Computed values

Within DFT (r2SCAN), an In atom (bonded to 5 O; 3.89 Å from the defect) at an O vacancy holding two H (charge 0; as two H on metals; the missing O was bonded to 2 In, 1 Ga and 1 Zn; nearest metals In at 1.6 Å, Ga at 1.8 Å, Zn at 2.7 Å, In at 3.3 Å and Ga at 3.8 Å) in amorphous In-Ga-Zn oxide (In:Ga:Zn = 1:3:2) (remark: such values missed their lab check, which had only other elements; a learned potential made the glass; the structure isn't a minimum in HSE06; includes a lasting rearrangement of the glass) is found to have a ¹¹⁵In quadrupolar coupling constant C_Q of 270 MHz and an asymmetry parameter of the nuclear quadrupole interaction of 0.61.
Within one-shot HSE06 on r2SCAN+rVV10 orbitals and geometries, a freestanding ZrO2 membrane with (010) faces and 4 cation layers, derived from the antipolar orthorhombic Pbca polymorph (indices based on a 10.1 × 5.3 × 5.1 Å unit cell, bare surfaces) (remark: not checked against measurements) is found to have a specific surface energy (mean of both faces) of 1.51 J/m2, an E_rel (reference: bulk monoclinic P21/c) of 658.1 meV per cation and an energy of the parent bulk crystal relative to the bulk monoclinic (P21/c) phase of 54.5 meV per cation.